First-principles data

Task: estimate the r2SCAN on r2SCAN+rVV10 geometries result for a free-standing (111) slab of polar orthorhombic (Pca21) Hf<sub>0.5</sub>Zr<sub>0.5</sub>O<sub>2</sub> with 5 cation layers (polar axis c, Hf and Zr in alternate planes, with 3 NH3 taken up on each face per 45 Å² cell) (remark: not checked against measurements; sensitive to the arrangement of H).
Answer: vacuum level (VL) offset of the +P face with respect to the −P face -1.34 eV